First-principles data

DFT-HSE06 predicts that N on O's site next to S on O's site in monoclinic HfO2 [P21/c] (remark: a level of N_O–S_O may be missing) has a net magnetic moment of the defect with charge +1 of 0 Bohr magnetons and a net magnetic moment of the defect with charge -1 of 0 Bohr magnetons. DFT-HSE06 gives the (Cu_i + C_O) complex in corundum (aluminum(III) oxide) (remark: C_O–Cu_i(+8) may not be converged; a level of C_O–Cu_i may be missing) a net magnetic moment of the defect with charge +8 of 1 Bohr magnetons. DFT-HSE06 gives the complex formed by a silicon vacancy and a vanadium-for-silicon substitution in 4H-carborundum (remark: V_Si–v_Si can rearrange into a lower defect; another spin is within 0.1 eV) a net magnetic moment of the defect with charge -1 of 2 Bohr magnetons, a net magnetic moment of the defect with charge -2 of 1 Bohr magnetons and a net magnetic moment of the defect with charge -3 of 0 Bohr magnetons. DFT-HSE06 predicts that the (Zn_Ga + O_N) complex in hexagonal gallium mononitride has a net magnetic moment of the defect with charge 0 of 0 Bohr magnetons. DFT-HSE06 predicts that Al on Si's site next to Hf on Si's site in α-quartz SiO2 [P3221] has a net magnetic moment of the defect with charge 0 of 1 Bohr magnetons and a net magnetic moment of the defect with charge -1 of 0 Bohr magnetons. DFT-HSE06 predicts that the (S_Si + Bi_Si) complex in c-elemental silicon has a net magnetic moment of the defect with charge +1 of 0 Bohr magnetons and a net magnetic moment of the defect with charge 0 of 1 Bohr magnetons. DFT-HSE06 gives the (O_As + B_Ga) complex in zinc-blende gallium monoarsenide [No. 216] a net magnetic moment of the defect with charge +1 of 0 Bohr magnetons and a net magnetic moment of the defect with charge -1 of 0 Bohr magnetons. DFT-HSE06 gives the (V_O + V_O) complex in monoclinic zirconium(IV) oxide (remark: another spin is within 0.1 eV) a net magnetic moment of the defect with charge +2 of 2 Bohr magnetons and a net magnetic moment of the defect with charge -2 of 0 Bohr magnetons. DFT-HSE06 gives the (H_i + B_Be) complex in bromellite (beryllium monoxide) a net magnetic moment of the defect with charge +2 of 0 Bohr magnetons, a net magnetic moment of the defect with charge 0 of 0 Bohr magnetons and a net magnetic moment of the defect with charge -2 of 0 Bohr magnetons. DFT-HSE06 predicts that a vacancy of Hf next to interstitial H in HfZrO4 [Pc] (an ordered alloy) (remark: the host may rearrange around v_Hf–H_i(0)) has a net magnetic moment of the defect with charge 0 of 1 Bohr magnetons. DFT-HSE06 gives B on Al's site next to Li on Al's site in wurtzite AlN [P63mc] a net magnetic moment of the defect with charge 0 of 2 Bohr magnetons, a net magnetic moment of the defect with charge -1 of 1 Bohr magnetons and a net magnetic moment of the defect with charge -2 of 0 Bohr magnetons. DFT-HSE06 gives the (Sb_Si + B_Ge) complex in zinc-blende SiGe [No. 216] (chemically ordered alloy) a net magnetic moment of the defect with charge 0 of 0 Bohr magnetons. DFT-HSE06 gives the (C_O + Al_In) complex in cubic diindium trioxide (remark: Al_In–C_O(+6) may not be converged) a net magnetic moment of the defect with charge +6 of 0 Bohr magnetons. DFT-HSE06 gives the (Si_Ga + Si_Ga) complex in beta-gallium sesquioxide [No. 12] a net magnetic moment of the defect with charge +2 of 0 Bohr magnetons.